Calculated properties

In4ScLa3 [P4/mmm, No. 123] by DFT-r2SCAN => reflectivity at 450 nm 57 %, reflectivity at 550 nm 59 %, reflectivity at 633 nm 57 %, reflectivity at 650 nm 57 %
Sn4Ir2Ca3 [C2/m, No. 12] by DFT-r2SCAN => free-carrier plasma energy without interband screening 3.09 eV, minimum unscreened plasma energy over polarizations 2.24 eV, first (lowest) plasmon energy 13.33 eV, LSPR quality factor −ε′/ε″ (λ = 633 nm) 0.07, solar absorptance αs (opaque) 47 %, visible light transmission (VLT) through a 10 nm film 34 %